Calculated properties

Calculations on the reaction Rh(acac)3* → Rh(acac)2* + acac* on Rh(111) precovered with 11.4 Al per nm² (1.57 nm² cell, acac: acetylacetonate) with harmonic transition-state theory on rev-vdW-DF2 (remark: this method missed its lab check on clean surfaces' barriers; the layer has a lower arrangement that the search missed; the barrier may be far too high, as the path may not begin at the reactant's lowest pose; the search may have missed a lower arrangement of the layer; the path may rise further; only an estimate, as no saddle converged; may be too fast, as any rise to the separated fragments isn't counted; further bonds break past the saddle) yield a log10 of the reaction probability per gas-surface collision at 300 °C of -3.2.

With DFT (r2SCAN), we obtain for SiGe (F-43m) with S on 1.56% of the Ge sites (3.7×10²⁰ cm⁻³) (ordered alloy, periodic array of neutral dopants, at the undoped r2SCAN lattice, site symmetry -43m) (remark: not checked against measurements; another form is close in energy, and other methods may prefer it) an interatomic distance from S averaged over its first nearest neighbors (1NN) of 2.473 angstrom, a S off-center displacement of 0.00 angstrom, a mean nearest-neighbour distance at the substitution site in the pristine host of 2.402 angstrom, a mean lattice strain Δa/a on cell relaxation of -0.013 %, a (Δa/a)/N$_{dopant}$ of -0.37 Å3 and a theoretical bandgap variation arising from impurity-induced lattice strain alone of -0.001 eV.